Computed values

substrate-free Hf$_{0.5}$Zr$_{0.5}$O$_{2}$ film with a thickness of 8 cation layers, cut parallel to the (011) plane of the polar Pca21 crystal, polar axis along c, alternating Hf and Zr planes, 2 H$_{2}$O adsorbed per 37 Å² surface cell on each side by one-shot HSE06 on r2SCAN+rVV10 orbitals and geometries (remark: not checked against measurements; includes the effect of the field from its faces' net charge; it may have no barrier to the lower form; only metastable) => slab energy in excess of the bulk crystal and free H$_{2}$O at 0 K, divided by the total area of both surfaces 0.351 J/m^2, E$_{form}$ from bulk monoclinic P21/c and free molecular H$_{2}$O at 0 K 168.9 meV per cation
free-standing (001) slab of tetragonal (P42/nmc) ZrO$_{2}$ with 2 cation layers, Miller indices referred to a 3.6 × 3.6 × 5.2 Å cell, 2 H$_{2}$O adsorbed per 26 Å² surface cell on each side by one-shot HSE06 on r2SCAN+rVV10 orbitals and geometries (remark: not checked against measurements; the film left that phase as it relaxed, and what it became depends on the search) => slab energy in excess of the bulk crystal and free H$_{2}$O at 0 K, divided by the total area of both surfaces -0.064 J/m^2, E$_{form}$ from bulk monoclinic P21/c and free molecular H$_{2}$O at 0 K 45.2 meV per cation
free-standing HfO$_{2}$(111) (rhombohedral R3 parent phase, thickness of 3 cation layers), indexed to lattice parameters 5.1, 5.1 and 5.1 Å, clean slab, sides designated by its bulk-truncated polarization by LDA on r2SCAN+rVV10 geometries (remark: not checked against measurements; the film left that phase as it relaxed, and what it became depends on the search) => slab energy in excess of the bulk crystal divided by the total area of both surfaces 1.255 J/m^2, energy with respect to the bulk monoclinic (P21/c) phase 757.9 meV per cation, vacuum level step across the film (positive-polarization side minus negative-polarization side) 0.00 eV
freestanding ZnO thin film with (0001) orientation and 4 cation layers derived from the wurtzite structure (P63mc), bare, faces named by its polarization as cut by one-shot HSE06 on r2SCAN+rVV10 orbitals and geometries (remark: not checked against measurements; the film left that phase as it relaxed, and what it became depends on the search) => slab energy in excess of the bulk crystal divided by the total area of both surfaces 1.163 J/m^2, relative energy (bulk P63mc wurtzite taken as zero) 328.2 meV per cation
freestanding rutile-type GeO$_{2}$ (P42/mnm) nanosheet with (100) faces and a thickness of 2 cation layers, clean slab by PBEsol on r2SCAN+rVV10 geometries (remark: not checked against measurements; the film left that phase as it relaxed, and what it became depends on the search) => slab energy in excess of the bulk crystal divided by the total area of both surfaces 0.661 J/m^2, energy with the rutile-structured bulk (P42/mnm) taken as zero 522.7 meV per cation, magnitude of the vacuum-level step across the film 0.00 eV